Formula; Space group; Method; Theoretical band gap Eg [eV]
UO₂(C₂O₄)·3H₂O; P2₁/c; HSE; 4.3